Calculated properties

- SnGeC4 (space group P-3m1): SevenNet-l3i5 (machine-learned potential) energy of formation 0.70 eV per atom
- Ru4NiCu3Al8 (space group Amm2), -0.5% isotropic strain within the (010) plane: r2SCAN meta-GGA lattice constant a 2.987 Å, lattice constant b 5.869 Å, lattice constant c 23.56 Å, density 6.991 g/cm³, mean distance to the nearest neighbour 2.533 Å, shortest distance from Ru to its first shell of neighbours 2.509 Å
- Ca2Ir3Si (space group R-3m): r2SCAN meta-GGA density of states within about 0.2 eV of the Fermi level 0.570 states/eV per atom
- SrCaPb2S4 (space group Imma): MACE-MPA-0 (machine-learned potential) (remark: without LO-TO splitting) top optical phonon 247 cm⁻¹